{"formula": "Ti diffusion along the Σ3(111)[1-10] symmetric tilt GB in fcc Ir", "xc": "PBEsol", "remark": "the same calculation in r2SCAN missed its lab check", "activation energy for migration of the Ti–vacancy pair on Ir sites along [1-10] [eV]": 2.65, "activation energy for migration of the Ti–vacancy pair on Ir sites along [11-2] [eV]": 2.65}